DFT results

formula & symmetry & method & result \\
\hline
Ti$_2$CH$_2$ & P3m1 & phonons alone in r²SCAN, at 300 K & electron λ$_{mfp}$ (300 K, r2SCAN, any SOC correction applied) 12.2 nm; phonon-limited electrical resistivity at 300 K (r2SCAN, including any spin-orbit correction) 16.61 micro-ohm cm \\
TaMoN & P4/nmm & the Boltzmann equation for a metal (on r²SCAN's electron-phonon coupling, with PBEsol's spin-orbit correction) & electron λ$_{mfp}$ (300 K, r2SCAN, any SOC correction applied) 16.1 nm; phonon-limited electrical resistivity at 300 K (r2SCAN, including any spin-orbit correction) 12.50 micro-ohm cm; electrical resistivity of a square nanowire 8 nm wide at 300 K (r2SCAN, with any SOC correction) 24.9 micro-ohm cm; τ$_{Drude}$ (300 K, r2SCAN, SOC-corrected where applicable) 13.5 fs; resistivity anisotropy ρ$_{max}$/ρ$_{min}$ (r2SCAN, with any spin-orbit correction) 7.72; r2SCAN electron-phonon resistivity at 300 K in the lowest-resistivity direction, including any SOC correction 8.87 micro-ohm cm \\